{"formula": "LiAgGaF5", "sg": "C2/c", "case": "(1 1 0) facet", "xc": "DFT-r2SCAN", "ionization potential [eV]": 6.98}
{"formula": "palmierite-type Ba3Nb2O8", "case": "(01-15) facet", "xc": "r2SCAN+rVV10", "ionization potential [eV]": 6.27}